| Compound | Space group | Case | Method | Result | experiment |
|---|---|---|---|---|---|
| AIS | R-3m | - | r2SCAN | calculated density 5.97 g/cc; energy above the convex hull of competing phases 44 meV/atom; atomisation energy per atom 3.33 eV per atom | AgInS2 (chalcopyrite, I-42d): density = 5 g/cm³ (X-ray) |
| Ni3IrS8(0001) slab | P-3m1 | spin polarisation off | r2SCAN | vacuum work function 6.0 eV | - |
| Sc2Co3Ge | P63/mmc | (10-11) surface | r2SCAN | vacuum work function 3.3 eV | - |
| CoGa2Al2 | P4mm | - | r2SCAN | mean atomic volume 17 A^3/atom | - |
| KYTe2 | R-3m | - | HSE06 | calculated minimum direct band gap 3.02 eV | - |
| NaCmGe38Se8S32 | P-1 | - | r2SCAN | mean atomic volume 22 A^3/atom | - |
| NaLuPt6Ag2B2(0001) slab | P6/mmm | slab: large | RPBE | E_ads(H) from RPBE -0.22 eV; E_ads(S) from RPBE -0.95 eV; RPBE adsorption energy of H relative to that of S 0.73 eV | - |
| K2MgS2 | Ibam | - | HSE06 | calculated minimum direct band gap 4.12 eV; calculated density 1.99 g/cc; energy above the convex hull of competing phases -36 meV/atom | - |
| ScPtP | P-62m | - | r2SCAN | magnetization M 0.0 μ_B/atom | - |
| MnThU3N8 | I4mm | - | r2SCAN | magnetization M 0.0 μ_B/atom | - |
| niobium subcarbide | R-3m | - | r2SCAN | E_f -0.5 eV per atom | Nb2C (hexagonal): formation enthalpy = -186.2 kJ/mol (298 K) |
| Cu5SbSiS7 | P1 | - | r2SCAN | E_f -0.4 eV per atom | - |